With r²SCAN+rVV10, we obtain for a surface Rh atom (bonded to 9 Rh, and to O of the adsorbate; 0.1 Å above the adsorbate-free surface's top heavy atom; one of 3 alike) beside the adsorbed product of the step OH* → O* + H* (earlier: OH is adsorbed alone) on bare Rh(111) slab (coverage 1.01 per nm²) (remark: the product may have lower forms) a shortest bond length Rh-Rh of 2.65 Å, a longest bond length Rh-Rh of 2.73 Å and a bond length Rh-O (to the adsorbate) of 1.98 Å.